Computed values

a-GaZnO (Ga:Zn = 5:1), Ga atom (with a share of the trapped electrons; neighbours O at 1.88, 1.94 and 2.08 Å; nearest metal Ga at 2.38 Å; 4.11 Å from the defect) at interstitial H (charge -1; as a hydroxyl; nearest metals Ga at 2.4 Å, Ga at 2.5 Å, Ga at 2.9 Å, Ga at 3.0 Å and Ga at 3.2 Å) by LAK on r²SCAN geometries (remark: such values missed their lab check; a learned potential made the glass; metals trap two of the electrons; includes a lasting rearrangement of the glass) -> ⁷¹Ga quadrupole coupling C_Q (eQV_zz/h) -35.4 MHz, quadrupolar asymmetry 0.49
glassy Ga₂O₃, Ga atom (bonded to 4 O; 4.00 Å from the defect) at an O vacancy (charge 0; the missing O was bonded to 3 Ga; nearest metals Ga at 1.5 Å, Ga at 1.6 Å, Ga at 2.1 Å, Ga at 3.2 Å and Ga at 3.4 Å) by r2SCAN meta-GGA (remark: such values missed their lab check; a learned potential made the glass) -> ⁷¹Ga quadrupole coupling C_Q (eQV_zz/h) -18.6 MHz, quadrupolar asymmetry 0.43
amorphous phase of In-Ga-Zn-O with 1:4:1 cation stoichiometry, Ga atom (bonded to 5 O; 3.44 Å from the defect) at an O vacancy (charge 0; the missing O was bonded to 1 In, 1 Ga and 1 Zn; nearest metals In at 2.3 Å, Zn at 2.3 Å, Ga at 2.6 Å, Ga at 2.6 Å and Zn at 3.2 Å) by LAK on r²SCAN geometries (remark: such values missed their lab check; a learned potential made the glass; it may ionize in a larger cell; includes a lasting rearrangement of the glass) -> ⁷¹Ga quadrupole coupling C_Q (eQV_zz/h) -17.6 MHz
amorphous phase of In-Ga-Zn-O with 3:2:1 cation stoichiometry, Ga atom (bonded to 4 O; 3.56 Å from the defect) at an O vacancy (charge +2; the missing O was bonded to 1 In, 1 Ga and 1 Zn; nearest metals Ga at 2.2 Å, In at 2.5 Å, Zn at 2.6 Å, In at 3.1 Å and Ga at 3.5 Å) by r2SCAN meta-GGA (remark: such values missed their lab check; a learned potential made the glass; the sign means little, as η is near 1) -> ⁷¹Ga quadrupole coupling C_Q (eQV_zz/h) 20.6 MHz, quadrupolar asymmetry 0.91
a-GaZnO (Ga:Zn = 2:1), Ga atom (bonded to 4 O; 2.73 Å from the defect) at an O vacancy (charge +2; the missing O was bonded to 3 Ga; nearest metals Ga at 2.7 Å, Ga at 2.7 Å, Ga at 3.3 Å, Zn at 3.3 Å and Ga at 3.3 Å) by LAK on r²SCAN geometries (remark: such values missed their lab check; a learned potential made the glass) -> ⁷¹Ga quadrupole coupling C_Q (eQV_zz/h) 31.5 MHz
amorphous phase of In-Ga-Zn-O with 2:1:3 cation stoichiometry, Ga atom (bonded to 4 O at 1.83 to 1.88 Å), defect-free, quenched sample 3 by r2SCAN meta-GGA (remark: such values missed their lab check; a learned potential made the glass) -> ⁷¹Ga quadrupole coupling C_Q (eQV_zz/h) 12.6 MHz, quadrupolar asymmetry 0.45
a-InGaO (In:Ga = 2:1), Ga atom (bonded to 6 O; 2.67 Å from the defect) at interstitial H (charge -1; as a hydroxyl; nearest metals In at 2.5 Å, Ga at 2.7 Å, In at 2.8 Å, In at 2.8 Å and Ga at 2.9 Å) by LAK on r²SCAN geometries (remark: such values missed their lab check; a learned potential made the glass; it may ionize in a larger cell; metals trap two of the electrons, and in HSE06 such forms are almost never as stable as charge +1; includes a lasting rearrangement of the glass) -> ⁷¹Ga quadrupole coupling C_Q (eQV_zz/h) 21.0 MHz
amorphous phase of In-Ga-Zn-O with 1:2:1 cation stoichiometry, Ga atom (bonded to 5 O; 3.90 Å from the defect) at an O vacancy holding one H (charge +1; as H on metal; the missing O was bonded to 1 In and 2 Zn; nearest metals Zn at 1.9 Å, In at 1.9 Å, Zn at 1.9 Å, Ga at 3.5 Å and Ga at 3.7 Å) by LAK on r²SCAN geometries (remark: such values missed their lab check; a learned potential made the glass; includes a lasting rearrangement of the glass) -> ⁷¹Ga quadrupole coupling C_Q (eQV_zz/h) -11.6 MHz